## cubic Hf3N4
DD-r2SCANH with spin-orbit coupling results
DD-r2SCANH minimum direct gap minus fundamental gap: 0.00 eV

## tetragonal Sc4AuTe2 (I4/mcm, #140)
DFT-PBE results
ΔEf: -0.81 eV per atom

## tetragonal TcP2O7 (I-42d, #122)
DFT-r2SCAN results
mass per unit volume: 3.65 g/cc
decomposition energy ΔEd (compound minus competing phases): 111 meV atom⁻¹
cohesive energy per atom: 5.32 eV per atom

## hexagonal Gd2CBr (P6_3/mmc, #194)
DFT-r2SCAN results
magnetic moment: 3.69 μB per atom

## tetragonal Cs3Fe4O8 (P-4, #81)
r2SCAN+U results
atomic volume: 19.1 Å^3/atom

## orthorhombic Na2VO3 (Fddd, #70)
r2SCAN+U results
calculated band gap: 1.44 eV

## rhombohedral Li5Pt2H12 (R-3m, #166)
DFT-r2SCAN results
mass per unit volume: 3.63 g/cc
decomposition energy ΔEd (compound minus competing phases): 109 meV atom⁻¹
cohesive energy per atom: 2.82 eV per atom
DOS at the Fermi level: 0.10 per eV per atom

## CaCu5-type YCu5
DFT-PBE results
mass per unit volume: 7.49 g/cc
decomposition energy ΔEd (compound minus competing phases): -27 meV atom⁻¹
cohesive energy per atom: 3.84 eV per atom
DOS at the Fermi level: 0.51 per eV per atom